Calculated properties

We ran DFT (LDA) on polar orthorhombic (Pca21) HfO2 ((011) film at 0% biaxial strain, single domain, axis 1 the long one and 3 along the polarization as counted from fluorite) (remark: not checked against measurements) and found that its e33 piezoelectric coefficient is -1.47 C/m², its e31 piezoelectric coefficient is -1.26 C/m², its e32 piezoelectric coefficient is -1.36 C/m², its e15 piezoelectric coefficient is -0.16 C/m² and its e24 piezoelectric coefficient is 0.71 C/m².
When a short-circuited capacitor of tetragonal P4mm BaTiO3(001) with Rh-terminated RhAl(001) electrodes (17 cation planes thick, ending in BaO, CsCl-type RhAl strained to fit the film, abrupt single-domain model, at the interface that the polarization points toward) is calculated with r²SCAN+rVV10 (remark: not checked against measurements; the electrode is strained by up to 5.7%), the areal density of contacts between barium in the film and rhodium in the electrode is 31.8 per nm², the minimum Ba(film)–Rh(electrode) interatomic distance d_min is 3.04 angstrom and the mean separation of film Ba and electrode Rh atoms in contact across the interface is 3.89 angstrom.
We ran TASK on an O vacancy near the interface of Al2O3 on Ge(001) (3.5 Å into the amorphous Al2O3 from interface 1, the upper (001) face of Ge against Al2O3, at a site bonded to 3 Al) (remark: one site in one model; a metastable level in HSE06; the same calculation in HSE06 missed its lab check) and found that its Fermi energy relative to the Ge VBM at which charge states +1 and 0 are equally stable is 0.58 eV.
We ran r²SCAN-D4/SMD//B3LYP-D4 on the aqueous cleavage of the Si-N bond of Si(OH)3-NHSiH3 (a cluster model of silicon nitride) by HF (3 further explicit waters, etchant at 1 mol/L, associative path) (remark: this method missed its lab check; ωB97M-V's Si-N barriers are far below those from measured etch rates) and found that its ΔG‡(25 °C, largest rise from reactants or any earlier minimum) is 39.7 kJ/mol and its log10 of the Eyring rate constant per bond (s⁻¹) at 25 °C and 1 M etchant is 5.8.
When gaseous W(O)H2 (name: dihydridooxotungsten) is calculated with B2GP-PLYP-D3(BJ)//ωB97X-D3(BJ) (remark: not checked against measurements; a ground state's spin is unsure), the adiabatic electron affinity (AEA) is 1.29 eV and the anion vertical electron detachment energy (VEDE) is 1.31 eV.
We ran PBEsol + Boltzmann transport with a constant relaxation time on CaCdPb (P-62m) (r2SCAN lattice parameters and atomic positions) (remark: the same calculation in r2SCAN missed its lab check on Hall coefficients for a constant mean free path; a component's sign depends on the scattering that is assumed) and found that its 295 K ordinary Hall coeff. (low field, B along a, − for electrons, + for holes) is -10.2 ×10⁻¹⁰ m³/C, its ordinary weak-field Hall coefficient at 295 K with the field along the c axis (negative for electron-like carriers) is 1.94 ×10⁻¹⁰ m³/C and its direction-averaged ordinary low-field Hall coefficient RH at 295 K (negative for electrons) is -6.12 ×10⁻¹⁰ m³/C.
When the first transition state in the aqueous cleavage of the Si-N bond of Si(NH2)3-NH2 (a cluster model of silicon nitride) by HF with H3PO4 (3 further explicit waters, etchant at 1 mol/L, its parts already together, associative path; at this point: Si-F forms) is calculated with ωB97M-V/SMD//B3LYP-D4, the Si(central)–N(leaving) Wiberg index is 0.56, the q_IAO(central Si) is 1.79 e, the IAO-derived partial atomic charge on the N being displaced is -0.80 e and the bond order (Wiberg) of the nascent Si–F bond is 0.14.
We ran ωB97M-V//ωB97X-D3(BJ) on the gas-phase dissociative ionization e⁻ + SiH3(NsBu2) → SiH3 + NsBu2⁺ (rearranged) + 2 e⁻ (remark: not checked against measurements) and found that its thermochemical threshold at 0 K is 8.25 eV.